DFT results

At the Meep, on r2SCAN with the gap of HSE06 level, SrCa2Zn4ON4 (space group R3m) shows a WGP ER (λ = 193 nm) of 40.9 dB and a transmission of the wire grid at 193 nm of 26 %.
At the r²SCAN level, the (10-10) surface of PbSn2O6 (space group P321) shows a surface energy of 1.34 J m-2.
At the r2SCAN+U level, VTiO3 (space group R3c) shows a calculated density of 4.69 g/cm^3.
At the r²SCAN level, Zr7Se12 (space group P-31m) shows a width of the photon-energy interval showing hyperbolic behaviour of 0.15 eV, a chroma √(a*² + b*²) of 9, a CIELAB lightness of 67, a CIE a* of -8, a CIE b* of 4 and a lowest plasma energy Ep over electric-field directions of 0.86 eV.